r2SCAN+rVV10 predicts that the reaction Si-N + HCl → Si-Cl + H-N of one molecule with one Si-N bond in amorphous Si3N4 (at one 1.74 Å bond picked for a low transition state, with the attacked Si bonded to 4 N, and the leaving N to 3 Si at angles of 91° and 124° to the bond) (remark: a learned potential made the glass) has a calculated HOMO–LUMO gap at Γ of the initial molecule-free cell of 3.53 eV.

r2SCAN+rVV10 predicts that AlN, layered hexagonal, buckling suppressed by constraint, cation-site dopants Zn (4.17%) and V (2.08%) (cell and ions relaxed to zero stress, single Al45Zn2VN48 SQS cell) has a cell volume normalized per cation site of 19.56 Å3 and a lattice constant ratio (c/a) of 1.265.

r²SCAN predicts that a C_{N} center in rock salt ZrN (space group Fm-3m, #225) (remark: not checked against measurements) has a triply degenerate eigenvalue of the elastic dipole tensor (> 0 for dilatation of the crystal) of 3.4 eV.

transition-state theory on r2SCAN+rVV10 predicts that the reaction Si-CH3 + CH3OH → Si-OCH3 + CH4 of one molecule with one Si-CH3 bond in a-SiCN:H with 39 at.% H (modeled as Si36N22C28H54) (a single typical 1.87 Å bond between the attacked Si (bound to 1 N, 3 C) and the leaving C (bound to 3 H, 1 Si, angles to the bond 111°, 111°, 112°)) (remark: not checked against measurements; the glass is a bond-switching model; may be several orders of magnitude too high; no tunnelling or back reaction) has a log₁₀ k (k in s⁻¹, from the reactant complex, 25 °C) of -25.5 and a log10(r/s⁻¹) for the per-bond rate r at 25 °C and an equilibrium gas pressure of 1 bar of -25.6.

rev-vdW-DF2 gives solid Cr(acac)3 (molecular crystal, space group P21/c, 4 formula units per primitive cell) (remark: this method missed its lab check on differences between like compounds; melting and decomposition are ignored; this method overstates metal-organics' vapor pressures, on average over tenfold; this functional's sublimation energies depend on the pseudopotentials) a decimal logarithm of the saturated vapour pressure in Pa at 25 °C of -4.4, a decimal logarithm of the saturated vapour pressure in Pa at 75 °C of -1.0, a decimal logarithm of the saturated vapour pressure in Pa at 125 °C of 1.6, a decimal logarithm of the saturated vapour pressure in Pa at 175 °C of 3.6 and a temperature at which the vapour pressure of the solid reaches 1 Torr of 410 K.

PBEsol gives a Ge_{Ni} center in fluorite-type NiSi2 (remark: not checked against measurements) a triply degenerate eigenvalue of the elastic dipole tensor (> 0 for dilatation of the crystal) of 14.8 eV.

rev-vdW-DF2 predicts that the reaction SiN(CH3)2* + H* → HN(CH3)2* + Si* on Si-terminated C54-TiSi2(111) (remark: this method missed its lab check; the saddle is only one stage's, and another may be higher; DFT didn't follow the whole path) has an ETS − EIS, with the reactants adsorbed separately as the initial state of 1.07 eV.

HSE06+D3(BJ) predicts that a Se vacancy with added 2 H near the interface of amorphous HfO2 on monolayer WSe2 (at a depth of 1.6 Å in single-layer WSe2 from interface 1) (remark: one site in one model; not checked against measurements) has a total binding energy with respect to 2 isolated H atoms (positive = stable), with the charge state held at 0 of 5.34 eV, a total binding energy with respect to 2 isolated H atoms (positive = stable), with the charge state held at -1 of 5.37 eV, a total binding energy with respect to 2 isolated H atoms (positive = stable), with the charge state held at -2 of 5.27 eV, a binding energy (positive if bound) relative to 2 free H atoms (Fermi level at the VBM of monolayer WSe2) of 6.36 eV, a binding energy (positive if bound) relative to 2 free H atoms (Fermi level at mid-gap of monolayer WSe2) of 5.34 eV and a binding energy (positive if bound) relative to 2 free H atoms (Fermi level at the CBM of monolayer WSe2) of 5.28 eV.

PBEsol + Landauer transport gives the bcc W(110)/N/bcc W(110) junction with 7 N atoms per nm² (bottom-to-top order, close-packed directions parallel) (remark: the same calculation in r2SCAN missed its lab check on sharp joins of pure metals; an idealized interface) an AR of 1.02 fΩ m², an average probability of electron reflection of 47.6 % and a Landauer conductance per unit area of 0.4665 ×10¹⁵ S/m².

PBEsol gives wurtzite Al0.75Sc0.25N in which Mg replaces 6.25% of the cations and 2.08% of the N sites are left vacant for charge compensation (σ = 0, monodomain, single SQS configuration, Al33Sc12Mg3N47) (remark: not checked against measurements) a piezoelectric stress constant e33 of 2.56 C/m², a piezoelectric stress constant e31 of -0.72 C/m², a piezoelectric stress constant e15 of -0.27 C/m² and a piezoelectric modulus e31,f of a laterally clamped film of -2.28 C/m².

scalar-relativistic Hartree-Fock predicts that the potassium–platinum neutral-atom pair in isolation (lowest electronic state found, head-on collision, vs. center-of-mass energy) (remark: not checked against measurements) has a r_min(E = 300 eV) of 0.854 Å, a r_min(E = 1000 eV) of 0.623 Å and a r_min(E = 3000 eV) of 0.4393 Å.

HSE06 on r2SCAN geometries predicts that an In atom (neighbours O at 2.08, 2.16, 2.17, 2.20, 2.25 and 2.32 Å; nearest metal Ga at 2.97 Å; 4.4 Å from the defect) at an O vacancy holding two H (charge +1; as two H on metals; the missing O was bonded to 2 In, 1 Ga and 1 Zn; nearest metals Ga at 2.1 Å, In at 2.2 Å, Zn at 2.3 Å, In at 2.5 Å and Zn at 3.2 Å) in InGaZnO4 (amorphous) (remark: a learned potential made the glass; the structure isn't a minimum in HSE06; this method's Ga and In couplings were 30 to 70% too small in two measured radicals; the isotropic part lacks core polarization; this form is never the stable one in HSE06) has an A_iso(¹¹⁵In) of -51.5 MHz, a ¹¹⁵In hyperfine interaction along the principal axis of weakest coupling of -37.1 MHz, a ¹¹⁵In HFCC (intermediate-magnitude principal component) of -58.2 MHz and a principal hyperfine parameter Aii of ¹¹⁵In (largest in magnitude) of -59.3 MHz.